DFT results

monoclinic As2Se3 (space group No. 12), uniaxial strain ε = +3% along [100] / r²SCAN+D3(BJ) (remark: without LO-TO splitting) / highest phonon wavenumber at q = 0 (without LO–TO splitting): 252 cm⁻¹
tetragonal Bi2MgSrCs2 (space group No. 115) / DFT-LDA (remark: without LO-TO splitting) / highest phonon wavenumber at q = 0 (without LO–TO splitting): 187 cm⁻¹
TiRu2Ge (space group Fm-3m) / r²SCAN (remark: without LO-TO splitting) / highest phonon wavenumber at q = 0 (without LO–TO splitting): 251 cm⁻¹
tetragonal NiRh5 (space group No. 123), uniaxial strain ε = +1% along [001] / HSE (remark: without LO-TO splitting) / highest phonon wavenumber at q = 0 (without LO–TO splitting): 269 cm⁻¹
rhombohedral TiVCN (space group No. 160), at 7.5 GPa / r²SCAN (remark: without LO-TO splitting) / highest phonon wavenumber at q = 0 (without LO–TO splitting): 738 cm⁻¹
Pb5S3Se2 (space group R-3m), -4.5% uniaxial strain along [0001], other dimensions held / GGA-PBEsol (remark: without LO-TO splitting) / highest phonon wavenumber at q = 0 (without LO–TO splitting): 237 cm⁻¹
rhombohedral MoV6 (space group No. 148), biaxially strained by -3% in the (0001) plane / r²SCAN (remark: without LO-TO splitting) / highest phonon wavenumber at q = 0 (without LO–TO splitting): 274 cm⁻¹
L12 MgAg3 (space group No. 221) / PET-OMAD-S (machine-learned potential) (remark: without LO-TO splitting) / highest phonon wavenumber at q = 0 (without LO–TO splitting): 229 cm⁻¹